Computed values

At the LAK on r²SCAN geometries level, a Ga atom (bonded to 4 O; 2.04 Å from the defect) at an O vacancy (charge +2; the missing O was bonded to 2 In and 1 Ga; nearest metals Ga at 2.0 Å, In at 2.4 Å, Zn at 2.8 Å, Ga at 2.8 Å and In at 2.8 Å) in reduced-density amorphous InGaZnO4 (ρ = 4.75 g cm⁻³) (remark: such values missed their lab check; a learned potential made the glass; includes a lasting rearrangement of the glass) shows a ⁷¹Ga quadrupole coupling constant (C_Q) of -10.0 MHz. At the r2SCAN level, a Ga atom (bonded to 5 O at 1.79 to 2.22 Å) in non-crystalline Ga-Zn oxide of metal composition Ga:Zn = 5:1 (quenched sample no. 1, free of defects) (remark: such values missed their lab check; a learned potential made the glass; the sign means little, as η is near 1) shows a ⁷¹Ga quadrupole coupling constant (C_Q) of 24.3 MHz and a η (EFG) of 0.96. According to LAK on r²SCAN geometries, a Ga atom (bonded to 5 O at 1.85 to 2.04 Å) (the higher in coupling of 2 such) in a-InGaZnO (In:Ga:Zn = 2:2:1) (quenched sample no. 6, free of defects) (remark: such values missed their lab check; a learned potential made the glass; the sign means little, as η is near 1) has a ⁷¹Ga quadrupole coupling constant (C_Q) of -16.9 MHz. According to r2SCAN, a Ga atom (bonded to 6 O; 2.82 Å from the defect) at interstitial H (charge +1; as a hydroxyl; nearest metals Ga at 2.3 Å, Ga at 2.4 Å, Ga at 2.5 Å, Ga at 2.8 Å and Ga at 3.4 Å) in non-crystalline In-Ga oxide of metal composition In:Ga = 1:5 (remark: such values missed their lab check; a learned potential made the glass; includes a lasting rearrangement of the glass) has a ⁷¹Ga quadrupole coupling constant (C_Q) of 14.9 MHz and a η (EFG) of 0.04. According to LAK on r²SCAN geometries, a Ga atom (bonded to 4 O at 1.85 to 1.88 Å) in a-InGaZnO (In:Ga:Zn = 1:2:1) (quenched sample no. 2, free of defects) (remark: such values missed their lab check; a learned potential made the glass) has a ⁷¹Ga quadrupole coupling constant (C_Q) of -5.9 MHz. At the HSE06 on r²SCAN geometries level, a Ga atom (bonded to 4 O at 1.82 to 1.88 Å) in amorphous In-Ga-Zn oxide (In:Ga:Zn = 2:1:1) (defect-free, quenched sample 3) (remark: such values missed their lab check; a learned potential made the glass) shows a ⁷¹Ga quadrupole coupling constant (C_Q) of 18.6 MHz. At the LAK on r²SCAN geometries level, a Ga atom (bonded to 4 O; 3.28 Å from the defect) at an O vacancy holding one H (charge -1; as H on metal; the missing O was bonded to 1 Ga and 2 Zn; nearest metals Ga at 1.5 Å, Zn at 1.7 Å, Zn at 1.8 Å, Zn at 2.7 Å and Ga at 3.3 Å) in a-InGaZnO (In:Ga:Zn = 1:3:6) (remark: such values missed their lab check; a learned potential made the glass; metals trap two of the electrons, and in HSE06 such forms are almost never as stable as charge +1) shows a ⁷¹Ga quadrupole coupling constant (C_Q) of 26.3 MHz. At the LAK on r²SCAN geometries level, a Ga atom (bonded to 4 O; to 5 O without the defect; 3.50 Å from the defect) at interstitial H (charge -1; as H on metal; nearest metals Zn at 1.6 Å, Ga at 1.8 Å, Ga at 2.7 Å, Ga at 3.4 Å and Ga at 3.4 Å) in a-InGaZnO (In:Ga:Zn = 1:4:1) (remark: such values missed their lab check; a learned potential made the glass; usually not the lowest form at this charge) shows a ⁷¹Ga quadrupole coupling constant (C_Q) of -15.1 MHz. According to LAK on r²SCAN geometries, a Ga atom (bonded to 5 O; 3.54 Å from the defect) at an O vacancy (charge +2; the missing O was bonded to 3 Ga; nearest metals Ga at 2.1 Å, Ga at 2.4 Å, Ga at 3.0 Å, Ga at 3.2 Å and Ga at 3.5 Å) in amorphous-phase Ga2O3 (remark: such values missed their lab check; a learned potential made the glass; the structure isn't a minimum in HSE06; includes a lasting rearrangement of the glass) has a ⁷¹Ga quadrupole coupling constant (C_Q) of -11.6 MHz. At the HSE06 on r²SCAN geometries level, a Ga atom (bonded to 4 O; 3.12 Å from the defect) at interstitial H (charge +1; as a hydroxyl; nearest metals Ga at 2.4 Å, In at 2.7 Å, In at 2.8 Å, Ga at 3.1 Å and Ga at 3.3 Å) in non-crystalline In-Ga oxide of metal composition In:Ga = 1:1 (remark: such values missed their lab check; a learned potential made the glass) shows a ⁷¹Ga quadrupole coupling constant (C_Q) of 7.6 MHz. According to r2SCAN, a Ga atom (bonded to 5 O; 3.66 Å from the defect) at an O vacancy (charge +2; the missing O was bonded to 2 In and 2 Ga; nearest metals In at 2.1 Å, Ga at 2.4 Å, Ga at 2.5 Å, In at 2.5 Å and Ga at 3.6 Å) in non-crystalline In-Ga oxide of metal composition In:Ga = 1:2 (remark: such values missed their lab check; a learned potential made the glass) has a ⁷¹Ga quadrupole coupling constant (C_Q) of 13.0 MHz and a η (EFG) of 0.55. At the r2SCAN level, a Ga atom (bonded to 4 O and 1 H; to 4 O without the defect; 2.12 Å from the defect) at interstitial H (charge -1; as H on metal; nearest metals Ga at 1.6 Å, Ga at 2.1 Å, Zn at 2.9 Å, Ga at 3.2 Å and Ga at 3.2 Å) in amorphous In-Ga-Zn oxide (In:Ga:Zn = 2:1:2) (remark: such values missed their lab check; a learned potential made the glass; usually not the lowest form at this charge) shows a ⁷¹Ga quadrupole coupling constant (C_Q) of -15.4 MHz and a η (EFG) of 0.58.